Simulation summary

the study of a defect (r²SCAN, along one configuration coordinate) gives a Si_P center in Al2PBr3 in #122 a width of the defect's emission band at half its height, at 300 K of 0.45 eV and a defect's Huang-Rhys factor of 17.5.